{"compound": "non-crystalline InGaZnO4", "system": "O atom (bonded to 2 In and 1 Zn; 3.33 Å from the defect) at interstitial H (charge -1; as H on metal; nearest metals In at 1.7 Å, Ga at 2.4 Å, In at 2.6 Å, In at 3.1 Å and In at 3.2 Å)", "method": "LAK on r²SCAN geometries", "remark": "such values missed their lab check; a learned potential made the glass; usually not the lowest form at this charge", "quadrupole coupling C_Q of ¹⁷O [MHz]": 4.61}
{"compound": "amorphous indium-gallium oxide (3:1 In:Ga)", "system": "O atom (bonded to 3 In and 1 Ga; 2.81 Å from the defect) at an O vacancy holding one H (charge +1; as H on metal; the missing O was bonded to 1 In and 2 Ga; nearest metals Ga at 1.8 Å, Ga at 2.2 Å, In at 2.3 Å, In at 3.2 Å and Ga at 3.2 Å)", "method": "LAK on r²SCAN geometries", "remark": "such values missed their lab check; a learned potential made the glass; the sign means little, as η is near 1", "quadrupole coupling C_Q of ¹⁷O [MHz]": 2.22}